Computed values

With strained cells' levels (r2SCAN, without spin-orbit coupling), we obtain for HfSn2Se4 (space group Pbam, No. 55) (temperature: 900, bands: hse06, carriers: electrons, doping: 19) a conduction-band deformation potential of 0.8 eV.